{"compound": "polar orthorhombic (Pca21) ZrO2 with Ti on 6.25% of the cation sites", "system": "(111) thin film, in-plane biaxial strain +1%, one Zr30Ti2O64 quasirandom supercell, homogeneous ferroelectric switching with the path passing through the tetragonal polymorph", "method": "r2SCAN+rVV10", "mean anion–cation relative displacement [Å]": 0.530, "average effective charge carried by an anion during switching [e]": -1.96}